LuLa$_{3}$O (space group Pm$\bar{3}$m, cubic); MACE-MPA-0 (machine-learned potential); Hill-averaged Poisson ratio: 0.271; longitudinal wave velocity of the polycrystalline aggregate: 3.644 km/s; transverse sound velocity v$_{t}$ of the polycrystalline aggregate: 2.043 km/s; Debye temperature (elastic): 223.8 K
MgSnBr$_{6}$ (space group R$\bar{3}$, rhombohedral); PBEsol (remark: doubtful: two programs disagree under PBEsol); Hill-averaged Poisson ratio: 0.245
TiWMoCo (space group Imm2, orthorhombic); r2SCAN; Hill-averaged Poisson ratio: 0.325; longitudinal wave velocity of the polycrystalline aggregate: 5.506 km/s; transverse sound velocity v$_{t}$ of the polycrystalline aggregate: 2.803 km/s; Debye temperature (elastic): 381.2 K
strontium hexafluorogermanate (SrGeF$_{6}$) (space group Fm$\bar{3}$m, cubic); r2SCAN; Hill-averaged Poisson ratio: 0.334
RhIn$_{2}$ (space group Fm$\bar{3}$m, cubic); r2SCAN; Hill-averaged Poisson ratio: 0.365; longitudinal wave velocity of the polycrystalline aggregate: 4.125 km/s; transverse sound velocity v$_{t}$ of the polycrystalline aggregate: 1.902 km/s; Debye temperature (elastic): 231.0 K
CuCl (space group F-43m), on the lattice of CuBr; r2SCAN (remark: doubtful); Hill-averaged Poisson ratio: 0.275; vs experimental value: unstrained CuCl (zincblende, F-43m): Poisson's ratio = 0.396 (Hill average from single-crystal stiffnesses, ultrasonic pulse)
half-Heusler LiInGe; PBEsol; Hill-averaged Poisson ratio: 0.200; longitudinal wave velocity of the polycrystalline aggregate: 4.354 km/s; transverse sound velocity v$_{t}$ of the polycrystalline aggregate: 2.665 km/s; Debye temperature (elastic): 318.9 K
BaIn$_{3}$ (space group Pm$\bar{3}$m, cubic); LDA; Hill-averaged Poisson ratio: 0.250; longitudinal wave velocity of the polycrystalline aggregate: 3.248 km/s; transverse sound velocity v$_{t}$ of the polycrystalline aggregate: 1.875 km/s; Debye temperature (elastic): 203.2 K
UPdCu$_{4}$ (space group F$\bar{4}$3m, cubic); PBEsol; Hill-averaged Poisson ratio: 0.315; longitudinal wave velocity of the polycrystalline aggregate: 4.759 km/s; transverse sound velocity v$_{t}$ of the polycrystalline aggregate: 2.472 km/s; Debye temperature (elastic): 342.8 K
CrMn$_{2}$Pt (space group Fm$\bar{3}$m, cubic); r2SCAN (remark: doubtful); Hill-averaged Poisson ratio: 0.335
Ti$_{5}$Rh$_{3}$ (space group Im$\bar{3}$m, cubic); PBEsol; Hill-averaged Poisson ratio: 0.373; longitudinal wave velocity of the polycrystalline aggregate: 5.710 km/s; transverse sound velocity v$_{t}$ of the polycrystalline aggregate: 2.565 km/s; Debye temperature (elastic): 352.4 K
Cu$_{3}$Mg (space group Pm$\bar{3}$m, cubic), lattice parameters set to Cu$_{3}$Ag values; PBEsol; Hill-averaged Poisson ratio: 0.322; longitudinal wave velocity of the polycrystalline aggregate: 5.061 km/s; transverse sound velocity v$_{t}$ of the polycrystalline aggregate: 2.595 km/s; Debye temperature (elastic): 369.8 K